Within DFT (PBEsol), MnCo4Pd4 (#139) is found to have a density of states N(E) averaged over approximately EF ± 0.2 eV of 0.981 states/eV per atom, a spin polarization around the Fermi energy of -54.38 %, a shear modulus (VRH average) of 72.56 GPa, an aggregate Young's modulus Y (VRH) of 193.2 GPa, a stiffness matrix element C11 of 316.5 GPa and a stiffness matrix element C12 of 94.48 GPa.
Ta6NiPt (#200) was studied in DFT (PBEsol), where its density of states N(E) averaged over approximately EF ± 0.2 eV equals 1.005 states/eV per atom.
Within SOGGA, Zn3PrBi2 (P-3m1) (+3.6% biaxial strain in the (0001) plane) is found to have a density of states N(E) averaged over approximately EF ± 0.2 eV of 1.576 states/eV per atom, a spin polarization around the Fermi energy of 78.88 % and a largest single-site spin moment (m_max) of 2.113 μ_B.
Within DFT-LDA, LaMnNP (#129) (biaxial ε∥ = -1.5%, (001) plane) is found to have a density of states N(E) averaged over approximately EF ± 0.2 eV of 0.581 states/eV per atom, a spin polarization around the Fermi energy of 6.90 % and a largest single-site spin moment (m_max) of 0.441 μ_B.
YNi2Mg3 (P6/mmm) was studied in HSE03, where its density of states N(E) averaged over approximately EF ± 0.2 eV equals 0.517 states/eV per atom.
Hf3Ga2 (#127) (biaxial ε∥ = +3%, (001) plane) was studied in optB88-vdW, where its density of states N(E) averaged over approximately EF ± 0.2 eV equals 0.951 states/eV per atom.
Within r2SCAN meta-GGA, Co4Ga3Sn (#123) (uniaxially strained by +1.5% along [100]) is found to have a density of states N(E) averaged over approximately EF ± 0.2 eV of 0.614 states/eV per atom, an E_strained − E_unstrained of 1.641 meV per atom and a uniaxial stress (tension positive) of 2.659 GPa.
Within r2SCAN meta-GGA, Ag3InSn3Bi (#25) (at a pressure of 4.5 GPa) is found to have a density of states N(E) averaged over approximately EF ± 0.2 eV of 0.332 states/eV per atom.
Sr2PdAg (P4/mmm) was studied in SCAN, where its density of states N(E) averaged over approximately EF ± 0.2 eV equals 0.479 states/eV per atom and its avg. Fermi velocity vF equals 5.928 10⁵ m/s.
Within DFT (PBEsol), Y4BiS3 (I4/mmm) is found to have a density of states N(E) averaged over approximately EF ± 0.2 eV of 0.426 states/eV per atom, a shear modulus (VRH average) of 41.57 GPa, an aggregate Young's modulus Y (VRH) of 107.2 GPa, a stiffness matrix element C11 of 207.0 GPa, a stiffness matrix element C12 of 21.04 GPa and a stiffness matrix element C13 of 22.06 GPa.
Cu3Ag3Sn2Bi2 (#6) was studied in optB88-vdW (remark: doubtful), where its density of states N(E) averaged over approximately EF ± 0.2 eV equals 0.397 states/eV per atom.
Within r2SCAN-L, V5RhIn2 (#115) is found to have a density of states N(E) averaged over approximately EF ± 0.2 eV of 0.724 states/eV per atom.
γ′-TiCo3 (biaxial ε∥ = +1.5%, (110) plane) was studied in DFT (PBEsol), where its density of states N(E) averaged over approximately EF ± 0.2 eV equals 1.222 states/eV per atom, its avg. Fermi velocity vF equals 2.308 10⁵ m/s, its spin polarization around the Fermi energy equals -60.84 %, its largest single-site spin moment (m_max) equals 1.086 μ_B, its E_strained − E_unstrained equals 4.670 meV per atom and its average in-plane stress (tensile positive) equals 5.561 GPa.
V3Re2Al (#123) (fixed V3Ta2Al cell) was studied in DFT (PBEsol), where its density of states N(E) averaged over approximately EF ± 0.2 eV equals 1.038 states/eV per atom, its spin polarization around the Fermi energy equals 13.90 % and its largest single-site spin moment (m_max) equals 0.275 μ_B.
Within DFT (PBEsol), dicobalt silicide (#194) is found to have a density of states N(E) averaged over approximately EF ± 0.2 eV of 0.898 states/eV per atom.
BaLi4Y4 (I4/mmm) was studied in DFT (PBEsol), where its density of states N(E) averaged over approximately EF ± 0.2 eV equals 1.145 states/eV per atom, its stiffness matrix element C11 equals 51.81 GPa, its stiffness matrix element C12 equals 0.97 GPa, its stiffness matrix element C13 equals 12.26 GPa, its stiffness matrix element C33 equals 44.73 GPa and its stiffness matrix element C44 equals 12.04 GPa.